First-principles data

At the B3LYP-D4/C-PCM with 12 explicit outer waters level, [In(C3H4N2)2(OH)(H2O)3]²⁺ dissolved in water (octahedral, singlet, ligand bound by 2 ring N, protonated at ring N ×2; ligand, in any protonation state: imidazole) (remark: a structure keeps a stray imaginary mode) shows an average In–N bond distance to the ligand ring of 2.213 Å, an average In–O distance to the hydroxo ligands of 2.129 Å, a mean In–O(water) bond distance of 2.251 Å, a H-bond count with outer waters (solute as donor) of 8 and a total number of HBs accepted from the outer solvating waters of 2.